Computed values

compound  system  theory  result
ZB AlN containing 12.5% lithium and 12.5% vanadium (cation basis)  fully relaxed Al36Li6V6N48 supercell, one special quasi-random structure  r2SCAN+rVV10  effective coordination number of Al 3.9; mean bond length of Al 1.884 Å; effective coordination number of V 3.8; mean bond length of V 1.806 Å; effective coordination number of Li 3.7; mean bond length of Li 2.022 Å
Mg/Si co-doped rocksalt Al0.67Sc0.33N with 8.33% Mg and 8.33% Si on the cation sites  fully relaxed Al24Sc16Si4Mg4N48 supercell, one special quasi-random structure  r2SCAN+rVV10  effective coordination number of Al 5.7; mean bond length of Al 2.062 Å; effective coordination number of Sc 5.8; mean bond length of Sc 2.165 Å; effective coordination number of Mg 5.8; mean bond length of Mg 2.161 Å
rocksalt-structured AlN with substitutional Fe at a cation fraction of 4.17%  fully relaxed Al46Fe2N48 supercell, one special quasi-random structure  r2SCAN+rVV10  effective coordination number of Al 6.0; mean bond length of Al 2.020 Å; effective coordination number of Fe 6.0; mean bond length of Fe 2.076 Å; effective coordination number of N 6.0; mean bond length of N 2.022 Å
AlN with dual cation substitution by Mg (16.7%) and Sn (16.7%) in the layered-hexagonal (h-BN-type) phase, layers held planar  fully relaxed Al32Mg8Sn8N48 supercell, one special quasi-random structure  r2SCAN+rVV10  effective coordination number of Al 4.4; mean bond length of Al 1.957 Å; effective coordination number of Mg 4.7; mean bond length of Mg 2.098 Å; effective coordination number of Sn 4.7; mean bond length of Sn 2.084 Å
zinc blende Al0.75Sc0.25N with Ca on 8.33% of the cation sites and Zr on 8.33% of the cation sites  stress-free, one quasi-random Al28Sc12Zr4Ca4N48 cell  r2SCAN+rVV10  effective coordination number of Al 4.0; mean bond length of Al 1.920 Å; effective coordination number of Sc 3.9; mean bond length of Sc 2.071 Å; effective coordination number of Ca 4.0; mean bond length of Ca 2.280 Å
AlN with dual cation substitution by Mg (8.33%) and Si (8.33%) in the layered-hexagonal (h-BN-type) phase, layers held planar  in-plane lattice fixed to that of wurtzite (0001) at 0% biaxial strain, one Al40Mg4Si4N48 special quasirandom structure  r2SCAN+rVV10  effective coordination number of Al 3.6; mean bond length of Al 1.825 Å; effective coordination number of Mg 3.9; mean bond length of Mg 1.939 Å; effective coordination number of Si 3.5; mean bond length of Si 1.735 Å
AlN with 6.25% cation-site Si doping compensated by 2.08% cation-site vacancies in the layered-hexagonal (h-BN-type) phase, layers held planar  in-plane lattice fixed to that of wurtzite (0001) at +1% biaxial strain, one Al44Si3N48 special quasirandom structure  r2SCAN+rVV10  effective coordination number of Al 3.8; mean bond length of Al 1.848 Å; effective coordination number of Si 3.7; mean bond length of Si 1.732 Å; effective coordination number of N 3.7; mean bond length of N 1.838 Å
Al0.67Sc0.33N with dual cation substitution by Zn (8.33%) and Hf (8.33%) in the layered-hexagonal (h-BN-type) phase, layers held planar  fully relaxed Al24Sc16Hf4Zn4N48 supercell, one special quasi-random structure  r2SCAN+rVV10  effective coordination number of Al 4.3; mean bond length of Al 1.974 Å; effective coordination number of Sc 4.8; mean bond length of Sc 2.121 Å; effective coordination number of Hf 4.8; mean bond length of Hf 2.097 Å
rock salt Al0.75Sc0.25N with C on 4.17% of the anion sites and O on 4.17% of the anion sites  fully relaxed Al36Sc12C2N44O2 supercell, one special quasi-random structure  r2SCAN+rVV10  effective coordination number of Al 5.8; mean bond length of Al 2.054 Å; effective coordination number of Sc 5.9; mean bond length of Sc 2.158 Å; effective coordination number of N 5.8; mean bond length of N 2.074 Å